Crystal  Theory  Remark  Standard deviation over sites of the transition level above valence band (0/-2) [eV]
a-In-Zn-O (In:Zn = 1:2) containing an O_i defect  HSE06  a learned potential made the glass; not checked against measurements, and a related check on crystals missed  0.19